Calculated properties

first intermediate formed when aqueous HF cleaves the Si-N bond of the silicon nitride model cluster SiF3-NHSiH3, 1 further explicit water, etchant at 1 mol/L, associative path; at this point: adduct
functional: ωB97M-V/SMD//B3LYP-D4
Wiberg bond order between the central Si and the leaving N: 0.80
intrinsic atomic orbital (IAO) charge on the Si center: 2.00 e
IAO charge on the leaving N: -1.20 e

gallium nitride, substitutional chromium impurity at the gallium site (Cr_Ga), -1 charge state, spin-2, near-C_3v symmetry
functional: DFT-HSE06
N↑ − N↓ summed over all Cr atoms: 3.61 electrons
N↑ − N↓ summed over all Ga atoms: 0.15 electrons
N↑ − N↓ summed over all N atoms: 0.23 electrons

Cl-substituted α-Al2O3(0001) (initially bare, 2.9 O replaced per nm², 2 Cl per replaced O), 1.37 nm² surface cell
functional: r²SCAN+rVV10
remark: a rebuilt layer, which a real surface needn't reach
⟨q_Bader⟩ before modification, lifted surface Al bonded to 2 added Cl: 2.60 e
average Bader charge after modification on lifted surface Al bonded to 2 added Cl: 2.53 e

GaAlAs2 (P-4m2) with Cd on 6.25% of the Ga sites (6.8×10²⁰ cm⁻³), ordered alloy, periodic array of neutral dopants, at the undoped r2SCAN lattice, no spin-orbit coupling
functional: TASK on r²SCAN geometries
remark: not checked against measurements
doping-induced shift of the lowest sublevel of the split valence band edge: -0.571 eV
SW of the lowest VBM sublevel: 8 %
Ev(doped) − Ev(undoped) for the second-lowest sublevel of the split edge: 0.117 eV
spectral weight in the next-to-lowest level arising from valence band edge splitting: 91 %